Compound  Case  Functional  Remark  Reaction threshold energy from thermochemistry at 0 K [eV]
the gas-phase dissociative electron attachment e⁻ + SiH(OMe)3 → Si(OMe)3 + H⁻  -  ωB97M-V//ωB97X-D3(BJ)  not checked against measurements  3.41
gas-phase dissociative ionization e⁻ + PCl2(OEt) → PCl2 + OEt⁺ (rearranged) + 2 e⁻  -  CCSD(T)//ωB97X-D3(BJ)  not checked against measurements  10.12
process NClBr2(g) + e⁻ → NClBr(g) + Br⁺(g) + 2e⁻  -  B2GP-PLYP-D3(BJ)//ωB97X-D3(BJ)  not checked against measurements  12.75
the gas-phase dissociative ionization e⁻ + AlCl2(AsH3) → AlCl(AsH3)⁺ + Cl + 2 e⁻  -  B2GP-PLYP-D3(BJ)//ωB97X-D3(BJ)  not checked against measurements  10.91
the gas-phase dissociative electron attachment e⁻ + NH2I → NH2⁻ + I  -  CCSD(T)//ωB97X-D3(BJ)  not checked against measurements  1.07
gas-phase dissociative ionization e⁻ + CH3C≡CH → CH3CC⁺ (rearranged) + H + 2 e⁻  parent molecule: propyne  ωB97M-V//ωB97X-D3(BJ)  -  14.14
the gas-phase dissociative ionization e⁻ + AlHMe2 → AlHMe⁺ + CH3 + 2 e⁻  -  ωB97M-V//ωB97X-D3(BJ)  not checked against measurements  10.07
gas-phase dissociative electron attachment e⁻ + MoCpCl(CO) → MoCp(CO) + Cl⁻  -  r²SCAN-D4//ωB97X-D3(BJ)  not checked against measurements; a ground state's spin is unsure  1.07
gas-phase DEA reaction WSF3 + e⁻ → WF3⁻ + S  -  ωB97M-V//ωB97X-D3(BJ)  not checked against measurements  3.57
gas-phase dissociative electron attachment e⁻ + Mo(NtBu)2Br2 → Mo(NtBu)2Br + Br⁻  -  r²SCAN-D4//ωB97X-D3(BJ)  not checked against measurements  0.42
the gas-phase dissociative ionization e⁻ + B(allyl)Me2 → B(allyl)Me⁺ + CH3 + 2 e⁻  -  ωB97M-V//ωB97X-D3(BJ)  not checked against measurements  10.29
gas-phase DEA reaction Ge(SiCl3)Cl3 + e⁻ → Ge(SiCl3)Cl2⁻ + Cl  -  B2GP-PLYP-D3(BJ)//ωB97X-D3(BJ)  not checked against measurements  0.18
gas-phase dissociative electron attachment e⁻ + MoO2(OEt) → MoO(OEt) + O⁻  -  PBE0-D3(BJ)//ωB97X-D3(BJ)  not checked against measurements  4.78
the gas-phase ion-pair formation e⁻ + MeCN → CN⁻ + CH3⁺ + e⁻  parent molecule: acetonitrile  r²SCAN-D4//ωB97X-D3(BJ)  not checked against measurements  11.45
dissociative electron capture by Mg(OAc) to form Mg + OAc⁻ in the gas phase  -  PBE0-D3(BJ)//ωB97X-D3(BJ)  not checked against measurements  0.51
the gas-phase dissociative electron attachment e⁻ + InH3(SMe2) → InH2(SMe2) + H⁻  -  B2GP-PLYP-D3(BJ)//ωB97X-D3(BJ)  not checked against measurements  2.54
gas-phase dissociative ionization e⁻ + Sc(OMe) → Sc⁺ + OCH3 + 2 e⁻  -  ωB97M-V//ωB97X-D3(BJ)  not checked against measurements; unsure, as CCSD(T) disagrees  10.82
gas-phase DEA reaction SiF2ClI + e⁻ → SiF2I⁻ + Cl  -  B2GP-PLYP-D3(BJ)//ωB97X-D3(BJ)  not checked against measurements  1.90
IrClBr2 + Cl⁻ channel of DEA to gaseous IrCl2Br2  -  CCSD(T)//ωB97X-D3(BJ)  not checked against measurements; a ground state's spin is unsure  -1.35
gas-phase dissociative electron attachment e⁻ + Sn(OtBu) → Sn + OtBu⁻  -  ωB97M-V//ωB97X-D3(BJ)  not checked against measurements; an atom's spin-orbit lowering may be too small  1.43
the gas-phase dissociative ionization e⁻ + InMe(NHMe) → In(NHMe) + CH3⁺ + 2 e⁻  -  CCSD(T)//ωB97X-D3(BJ)  not checked against measurements  10.58
gas-phase dissociative ionization e⁻ + SiMe → Si⁺ + CH3 + 2 e⁻  -  CCSD(T)//ωB97X-D3(BJ)  not checked against measurements  11.04
the gas-phase dissociative electron attachment e⁻ + Si(SiH3)Cl2 → Si(SiH3)Cl⁻ + Cl  -  r²SCAN-D4//ωB97X-D3(BJ)  not checked against measurements  2.00
process C4H2(g) + e⁻ → CHCCC(g) + H⁺(g) + 2e⁻  parent molecule: butadiyne  r²SCAN-D4//ωB97X-D3(BJ)  -  18.99
SiH3⁻ formation from Hf(SiH3)Cl3 by gas-phase DEA with loss of neutral HfCl3  -  ωB97M-V//ωB97X-D3(BJ)  not checked against measurements  1.23
the gas-phase dissociative electron attachment e⁻ + SiI → Si + I⁻  -  B2GP-PLYP-D3(BJ)//ωB97X-D3(BJ)  not checked against measurements  0.11
gas-phase dissociative ionization e⁻ + GaMe2I → GaMe2⁺ + I + 2 e⁻  -  PBE0-D3(BJ)//ωB97X-D3(BJ)  not checked against measurements  9.35
electron-impact ion-pair formation from gas-phase BCl2(OH) giving BCl(OH)⁺ and Cl⁻  -  r²SCAN-D4//ωB97X-D3(BJ)  not checked against measurements  8.64
electron-impact ion-pair formation from gas-phase SnF2Br giving SnFBr⁺ and F⁻  -  B2GP-PLYP-D3(BJ)//ωB97X-D3(BJ)  not checked against measurements  9.50
AsF + F⁻ channel of DEA to gaseous AsF2  -  PBE0-D3(BJ)//ωB97X-D3(BJ)  not checked against measurements  1.26
gas-phase electron-impact dissociative ionization Mo(C4H6)(CO)2 + e⁻ → CO⁺ + Mo(C4H6)(CO) + 2e⁻  ligand: butadiene  B2GP-PLYP-D3(BJ)//ωB97X-D3(BJ)  not checked against measurements  16.07
reaction SiH(OH)(g) + e⁻ → Si(OH)⁺(g) + H(g) + 2e⁻  -  B2GP-PLYP-D3(BJ)//ωB97X-D3(BJ)  not checked against measurements  9.63